DFT results

BaZnInBi2 in C2/m by r2SCAN+rVV10 => CIE L* 77, CIELAB a* 2, colour coordinate b* -5, metric chroma C*_ab 5
HfZr2Ru5Si2 in P4/mbm by r2SCAN => CIE L* 78, CIELAB a* 1, colour coordinate b* 1, metric chroma C*_ab 2
Ba2Ga5Sn3 in P-4m2 by r2SCAN => CIE L* 83, CIELAB a* -1, colour coordinate b* 0.00, metric chroma C*_ab 1
Sr3Au4Ga4 in Immm by r2SCAN => CIE L* 86, CIELAB a* -1, colour coordinate b* 7, metric chroma C*_ab 7
Y5Ru3 in I4/mcm by r2SCAN => CIE L* 79, CIELAB a* 2, colour coordinate b* -4, metric chroma C*_ab 5
Zr2RhAu in Amm2 by r2SCAN => CIE L* 76, CIELAB a* 2, colour coordinate b* 2, metric chroma C*_ab 3
Sr3Mg2In9 in Immm by r2SCAN => CIE L* 84, CIELAB a* -2, colour coordinate b* -3, metric chroma C*_ab 3
Sr3Ga3Si in C2/m by r2SCAN => CIE L* 75, CIELAB a* 0.00, colour coordinate b* 1, metric chroma C*_ab 1
Hf2TiRu3 in P4/mmm by r2SCAN => CIE L* 79, CIELAB a* -1, colour coordinate b* 2, metric chroma C*_ab 2
La2MgPd3P4 in P-4m2 by r2SCAN => CIE L* 71, CIELAB a* -1, colour coordinate b* -1, metric chroma C*_ab 2
Ag2Zn3Al in C2/c by r2SCAN => CIE L* 92, CIELAB a* 0.00, colour coordinate b* 2, metric chroma C*_ab 2
NaSrB12 in Fm-3m by r2SCAN => CIE L* 38, CIELAB a* -3, colour coordinate b* -24, metric chroma C*_ab 25
ordered Pd7In0.5Ga0.5 in P4/mmm by r2SCAN => CIE L* 85, CIELAB a* 1, colour coordinate b* 5, metric chroma C*_ab 5
PtAuZn2 in P4/mmm by r2SCAN => CIE L* 82, CIELAB a* 9, colour coordinate b* 12, metric chroma C*_ab 15
BaNi2Ga2 in Fddd by r2SCAN => CIE L* 73, CIELAB a* 2, colour coordinate b* 4, metric chroma C*_ab 4
Ti2Pd3Au3 in R32 by r2SCAN => CIE L* 74, CIELAB a* 2, colour coordinate b* -7, metric chroma C*_ab 7
Mg6PdBi2 in P-62m by r2SCAN => CIE L* 81, CIELAB a* -2, colour coordinate b* 1, metric chroma C*_ab 2
BaLaCu10 in Pmmm by r2SCAN => CIE L* 78, CIELAB a* 5, colour coordinate b* 4, metric chroma C*_ab 7
Sc5Al in P4/mmm by r2SCAN => CIE L* 75, CIELAB a* 2, colour coordinate b* 0.00, metric chroma C*_ab 2
ZrZnIn in Cmmm by r2SCAN => CIE L* 73, CIELAB a* -2, colour coordinate b* 0.00, metric chroma C*_ab 2
PtSc6Se3S2 in C2/m by r2SCAN => CIE L* 67, CIELAB a* 4, colour coordinate b* 23, metric chroma C*_ab 23
Y2PdTe in R3m by r2SCAN+rVV10 => CIE L* 59, CIELAB a* 21, colour coordinate b* -6, metric chroma C*_ab 22
Ti3Mo2Ir in Cmmm by r2SCAN => CIE L* 81, CIELAB a* -1, colour coordinate b* 5, metric chroma C*_ab 5
Nb2GaC in R-3m by r2SCAN => CIE L* 76, CIELAB a* 1, colour coordinate b* 0.00, metric chroma C*_ab 1
ScMoSi in Pnma by r2SCAN => CIE L* 77, CIELAB a* 1, colour coordinate b* 0.00, metric chroma C*_ab 1
Mg2ZnGa in P2_1/m by r2SCAN => CIE L* 89, CIELAB a* 2, colour coordinate b* -3, metric chroma C*_ab 4
Mg2Pt4Ga3 in Cmce by r2SCAN => CIE L* 82, CIELAB a* 2, colour coordinate b* 6, metric chroma C*_ab 7
K2BaInAs2 in Pmc21 by r2SCAN+rVV10 => CIE L* 62, CIELAB a* 0.00, colour coordinate b* 0.00, metric chroma C*_ab 0.00
Ra2Au in Pnnm by r2SCAN => CIE L* 87, CIELAB a* -6, colour coordinate b* 0.00, metric chroma C*_ab 6
LaCrC in P4/nmm by r2SCAN+rVV10 => CIE L* 75, CIELAB a* -4, colour coordinate b* 7, metric chroma C*_ab 8
WPd6Zn in P4/mmm by r2SCAN => CIE L* 84, CIELAB a* -1, colour coordinate b* -1, metric chroma C*_ab 2
HfNiC in P-62m by r2SCAN => CIE L* 72, CIELAB a* -4, colour coordinate b* 4, metric chroma C*_ab 6